Calculated properties

- Mn3HgS2Te2 (P3m1): HSE (remark: not the ground state) ΔE$_f$ -0.73 eV atom⁻¹
- ordered ZrS$_{0.5}$Se$_{1.5}$ (Pm): LDA calculated band gap 0.30 eV
- SrNbO$_3$ (Imma): rSCAN (remark: doubtful: it includes the strain energy of another functional's geometry) ΔE$_f$ -3.04 eV atom⁻¹
- Cu2Te (C2/m): TASK N(E) within ~0.2 eV of E$_F$ 0.231 states/eV per atom
- zinc-blende GaN: r²SCAN isotropic average of the lattice thermal conductivity tensor at 300 K 221.0 W/(m·K), orientation-averaged phonon thermal conductivity at 300 K for isotopically pure material 318.0 W/(m·K) [lab value: GaN (hexagonal, P63mc): thermal conductivity 210 W/(m K)]
- CaLaRu2Sn2 (P4mm): HSE bulk modulus B 71 GPa
- Rh3P3I5Br (P31m): r2SCAN+D3(BJ) density 6.140 g/cm3, mean NN distance 2.463 Å, a 6.428 Å, lattice parameter c 8.435 Å, average distance from the Br site to its 3 nearest neighbors 2.680 Å
- Pt$_2$CuSi (P4/mmm), on the lattice of Rh2CuSi: r²SCAN N(E) within ~0.2 eV of E$_F$ 0.370 states/eV per atom, average Fermi velocity 6.412 10⁵ m/s, Drude plasma energy ħω_p averaged over directions 6.561 eV, ω$_p$ (basal plane) 6.204 eV, c-axis Drude plasma frequency 7.224 eV, mean ρ$_0$ × λ over crystal directions 9.619 10⁻¹⁶ Ω m²
- BiSbS$_2$Br$_2$ (P$\bar{1}$): r2SCAN+D3(BJ) average distance d$_{avg}$ from Bi to the 5 nearest atoms 2.821 Å
- Cr$_2$Ir (Fd$\bar{3}$m): HSE N(E) within ~0.2 eV of E$_F$ 0.428 states/eV per atom
- CaO$_3$ (Aea2): LDA min. optical phonon freq. at Γ (imag. as negative) 79.91 cm-1, mean high-frequency relative permittivity 3.407, isotropically averaged refractive index n(λ → ∞) 1.846
- MgZn$_2$S$_2$Se (Imm2): M11 calculated lowest direct bandgap 8.032 eV